Simulation summary

| Formula | Case | Method | Remark | Result |
|---|---|---|---|---|
| InAs (F-43m) with Ca on 1.56% of the In sites (2.8×10²⁰ cm⁻³) | periodic array of neutral dopants, at the undoped r2SCAN+rVV10 lattice, no spin-orbit coupling | TASK on r2SCAN geometries | not checked against measurements | scattering potential of the dopant for valence band holes (product of cell volume and r.m.s. matrix element, wave vector change 0.45 Å⁻¹, 0.17 eV from the band edge) 28 eV Å³ |
| F-43m AlP containing 3.8×10²⁰ cm⁻³ of Be_Al defects (1.56% of Al sites) | periodic array of neutral dopants, at the undoped r2SCAN lattice, no spin-orbit coupling | r²SCAN | not checked against measurements | scattering potential of the dopant for valence band holes (product of cell volume and r.m.s. matrix element, wave vector change 0.50 Å⁻¹, 0.12 eV from the band edge) 31 eV Å³ |
| F-43m BAs containing 5.7×10²⁰ cm⁻³ of Be_B defects (1.56% of B sites) | periodic array of neutral dopants, at the undoped r2SCAN lattice, no spin-orbit coupling | TASK on r2SCAN geometries | not checked against measurements | scattering potential of the dopant for valence band holes (product of cell volume and r.m.s. matrix element, wave vector change 0.57 Å⁻¹, 0.35 eV from the band edge) 31 eV Å³ |